Computed values

| crystal | symmetry | method | result |
|---|---|---|---|
| C₄S₆ | P2₁/c, no. 14 | r2SCAN+rVV10 shifted to the HSE06 gap | refractive index at 589 nm (at 23° from a) 2.51; refractive index at 589 nm (at 42° from c) 2.53; refractive index at 589 nm (along b) 3.02 |
| Hf8Sb2As | C2/m | DFT-r2SCAN | energy of formation -0.49 eV/atom |
| Ca₄N₂ClF | R3̄m, no. 166 | DFT-r2SCAN | mean Bader basin volume (Ca) 12.9 Å³; mean Bader basin volume (N) 20.3 Å³; mean Bader basin volume (Cl) 27.9 Å³; mean Bader basin volume (F) 16.5 Å³ |
| K3NpV2S6 | C2/m | DFT-r2SCAN | site moments (Np) 3.13 μB; site moments (V) 2.09 μB |